Q: What does DFT (LDA) give for NaAlS2 [C2]?
A: The volume is 30.7 Å³ per atom.